{"formula": "Ni4Ga3Ge", "sg": "#146", "xc": "PBEsol", "resistivity of a square wire of width 8 nm at 300 K [μΩ·cm]": 24.8}